Task: estimate the B2GP-PLYP-D3(BJ)//ωB97X-D3(BJ) result for the gas-phase ion-pair formation e⁻ + PhNHMe → C7H8N⁺ (SMILES C[N]c1ccccc1) + H⁻ + e⁻ (parent molecule: N-methylaniline) (remark: not checked against measurements).
Answer: thermochemical threshold at 0 K 10.77 eV

Task: estimate the r2SCAN+rVV10 result for a loss peak (mostly the O-H stretch of OH bonded to two Al; the lower in wavenumber of 2 such) in the infrared difference spectrum (after less before, reacting groups only, field normal to the surface, 20 cm-1 line width) of the step O-H* + HfI4 → O-HfI3* + HI on hydroxylated α-Al2O3(0001) surface with 15.3 bridging OH groups per nm² (cell area 1.4 nm²) (remark: such values missed their lab check in r2SCAN+rVV10; the product may have lower forms).
Answer: wave number (harmonic) 3810 cm-1

Q: What does B2GP-PLYP-D3(BJ)//ωB97X-D3(BJ) give for vapor-phase TiCl3(OCH2CF3) splitting into neutral TiCl3 and OCH2CF3 fragments (remark: not checked against measurements)?
A: The 0 K bond dissociation energy is 4.24 eV.

Q: What does DFT-LDA give for SnS-structured monolayer SnTe (+2% uniaxial armchair strain, no in-plane Poisson relaxation, optimization started from the polar phase) (remark: not checked against measurements)?
A: The absolute VBM position (referenced to the vacuum above) is -4.174 eV and the EC − E_vac,top is -3.701 eV.

Q: What does DD-r2SCAN give for a Ti_Zr center in m-zirconium(IV) oxide (ground-state structure at each charge state q) (remark: not checked against measurements)?
A: The lowest eigenvalue of the elastic dipole tensor in charge state 0 (positive for lattice expansion) is -10.9 eV, the intermediate eigenvalue of the elastic dipole tensor in charge state 0 (positive for lattice expansion) is -7.0 eV and the P1 in the 0 charge state (elastic dipole principal values ordered P1 ≥ P2 ≥ P3, positive for dilatation of the crystal) is -5.1 eV.

Q: What does HSE06+D3(BJ)//r2SCAN+rVV10 give for an isolated Co adatom on F-passivated Si(111) with one F per top-layer Si atom (remark: the same calculation in r2SCAN+rVV10 missed its lab check on metal adatoms; the adatom is metastable, as it's lower once it enters or rearranges the surface; it lies within the top layers, so is no ordinary adatom; an idealized termination)?
A: The adsorption energy referenced to the isolated gas-phase atom (negative if bound) is -1.990 eV.

Task: estimate the RPBE on rescaled r2SCAN geometries result for a freestanding [111]-oriented nanowire, 0.49 nm in diameter, of Nb (columbium) (Im-3m, cubic) (3 atoms/cell) (remark: this method missed its lab check on elements' work functions).
Answer: workfunction ϕ 3.72 eV

Q: What does HSE give for L12-ordered CuAu3 (remark: not checked against measurements)?
A: The spin-summed Fermi surface area is 28.3 Å⁻², the Fermi velocity averaged over the Fermi surface is 13.0 ×10⁵ m/s and the DOS at EF is 0.243 states/(eV atom).

Q: What does RPBE//rev-vdW-DF2 give for BO adsorbed on Mo(110) (remark: the same calculation in rev-vdW-DF2 missed its lab check)?
A: The formation energy referenced to gas-phase BH3, H2O and H2 is -1.99 eV.

Q: What does r²SCAN give for an In atom (bonded to 5 O; 2.71 Å from the defect) at interstitial H (charge +1; as a hydroxyl; nearest metals Ga at 2.4 Å, Zn at 2.5 Å, In at 2.5 Å, Zn at 2.7 Å and In at 2.7 Å) in amorphous In-Ga-Zn oxide (In:Ga:Zn = 4:2:3) (remark: such values missed their lab check, which had only other elements; a learned potential made the glass; the sign means little, as η is near 1)?
A: The ¹¹⁵In NQCC (C_Q) is 196 MHz and the quadrupolar asymmetry parameter ηQ is 0.99.

Q: What does r²SCAN give for substitutional As on the Si site at the Si-terminated CoSi2(111)/Ta-terminated WC-type TaN(0001) coincidence interface (1 solute per 0.86 nm², 7:12 surface unit cell match, twist angle 10.9°, TaN strain -2.2% and -2.2%) (remark: not checked against measurements; an idealized interface, with no sites tried inside the TaN; the conductor would break within itself first)?
A: The surface segregation energy of a substitutional solute from bulk CoSi2 onto the CoSi2 fracture surface (< 0 when bound) is -1.47 eV.

Task: estimate the LAK on r2SCAN geometries result for an O atom (bonded to 1 In, 1 Ga and 1 Zn; 3.30 Å from the defect) at an O vacancy (charge +2; the missing O was bonded to 2 In, 1 Ga and 1 Zn; nearest metals In at 2.3 Å, In at 2.3 Å, Zn at 2.5 Å, Ga at 2.9 Å and In at 3.3 Å) in amorphous In-Ga-Zn oxide (In:Ga:Zn = 5:1:3) (remark: such values missed their lab check; a learned potential made the glass; the structure isn't a minimum in HSE06; includes a lasting rearrangement of the glass).
Answer: oxygen-17 quadrupolar coupling C_Q 4.44 MHz

Task: estimate the one-shot HSE06 on r2SCAN+rVV10 orbitals and geometries result for a substrate-free cubic CeO2 film (Fm-3m fluorite phase, (110) orientation, 8 cation layers) (42 Å² surface cell, 1 H2O added to each of the top and bottom faces) (remark: not checked against measurements; sensitive to the arrangement of H; one-shot gaps come out too wide in this compound; the k-mesh can miss a band edge).
Answer: EEA on the high-vacuum-level side of the film 2.47 eV, electron affinity of the surface with the lower vacuum level 2.42 eV and calculated band gap (counting any surface states) 4.3 eV

Q: What does RPBE//rev-vdW-DF2 give for the surface reaction NH2* → NH* + H* on the Si-terminated MnP-type RhSi(011) surface (axes b < a < c) (remark: not checked against measurements)?
A: The energy of reaction with all species adsorbed separately is 1.38 eV.

Q: What does HSE06-D3//r2SCAN+rVV10 give for tBuOH adsorbed on bare Ge(100), with buckled dimers (p(2×2)) (associative (non-dissociative) adsorption at 0.78 nm⁻²) (remark: the same calculation in r2SCAN+rVV10 missed its lab check)?
A: The adsorption energy, negative when adsorption is favourable is -1.00 eV.

Task: estimate the PBEsol on rescaled r2SCAN geometries result for a freestanding 1.11 nm (100) film of IrSi (iridium monosilicide) (Pnma, orthorhombic) (12-atomic-layer slab, both surfaces Si-terminated, unrelaxed spacing of 1.00 Å to the subsurface Ir layer, T = 300 K, transport along [001]) (remark: not checked against measurements).
Answer: Sharvin conductance per unit width with EF shifted by -0.2 eV 7.45 G₀/nm, Sharvin conductance per unit width with EF shifted by -0.1 eV 7.57 G₀/nm, Sharvin conductance per unit width with EF shifted by +0.1 eV 9.15 G₀/nm and Sharvin conductance per unit width with EF shifted by +0.2 eV 8.28 G₀/nm

Q: What does LAK + Boltzmann transport with a constant mean free path give for θ-CuGa2 (structure optimized with r2SCAN) (remark: not checked against measurements)?
A: The three-axis-averaged transverse orbital Δρ/ρ(0) at Bℓ = 100 T nm (ℓ the mean free path) is 0.77 %, the three-axis-averaged transverse orbital Δρ/ρ(0) at Bℓ = 1000 T nm (ℓ the mean free path) is 32 %, the longitudinal orbital magnetoresistance Δρ/ρ at Bℓ = 100 T nm, averaged over three axes is 0.30 % and the longitudinal orbital magnetoresistance Δρ/ρ at Bℓ = 1000 T nm, averaged over three axes is 11 %.

Q: What does CCSD(T)//PBE0-D3(BJ) give for the gas-phase reaction Si(NHEt)(OMe)3 → Si(OMe)3 + NHEt (remark: not checked against measurements)?
A: The enthalpy of bond dissociation at 298 K is 458.2 kJ/mol.

Q: What does rev-vdW-DF2 give for the reaction Al(N(CH3)3)* → Al* + N(CH3)3* on Ir(111)?
A: The Al-N bond length in the transition state (breaking bond) is 3.26 Å, the magnitude of the imaginary frequency at the transition state in the rigid-slab approximation is 78 cm-1, the net Bader charge of the adsorbate at the transition state is 1.42 e and the E_ZPE(TS) − E_ZPE(IS) is -0.08 eV.

Q: What does rev-vdW-DF2//r2SCAN+rVV10 give for the reaction O-H* + HfCl4 → O-HfCl3* + HCl at a full inhibitor layer of bis(dimethylamino)dimethylsilane (bound by SiMe2(NMe2)2 + H* → SiC4H12N* + C2H7N; 3.1 per nm²) on amorphous Ta2O5 with 4.7 OH per nm² (1.27 nm² cell) (remark: not checked against measurements; an unconfirmed saddle; one patch of a glass that a learned potential made; the slab has a lower form)?
A: The transition-state energy referenced to the reactants at infinite separation is 1.19 eV, the Ea from the adsorbed state is 1.58 eV and the TS energy on the inhibited surface relative to that on the uninhibited surface, each at its best site is 2.32 eV.

Task: estimate the r2SCAN+rVV10 result for TaI5 adsorbed on α-cristobalite SiO2(101) with 4.9 single silanols per nm² (coverage 0.61 per nm², intact).
Answer: net Bader charge of the adsorbate 0.07 e and ΔE_vac on adsorption -0.03 eV

Q: What does r2SCAN-D4//PBE0-D3(BJ) give for the gas-phase reaction Ge(OMe)4 + H2S → Ge(OMe)3(SH) + MeOH (remark: not checked against measurements; the barrier from the reactants' complex may be much higher)?
A: The HTS − ΣH(separated reactants) at 298 K, one step is 49.8 kJ/mol.

Task: estimate the optB88-vdW//rev-vdW-DF2 result for AlH2(acac) adsorbed on Al-terminated θ-CuAl2(001) (acac: acetylacetonate) (remark: the same calculation in rev-vdW-DF2 missed its lab check on binding energies; the surface itself rearranges).
Answer: free energy of adsorption with harmonic vibrational contributions at 200 °C and 10 Pa -0.88 eV, free energy of adsorption with harmonic vibrational contributions at 300 °C and 10 Pa -0.56 eV and free energy of adsorption with harmonic vibrational contributions at 400 °C and 10 Pa -0.24 eV

Q: What does r2SCAN-D4//PBE0-D3(BJ) give for the gas-phase reaction Zr(NiPr2)(OMe)3 → ZrH(OMe)3 + iPrN=CMe2 (remark: not checked against measurements)?
A: The ΔH_rxn at 298 K is 165.6 kJ/mol.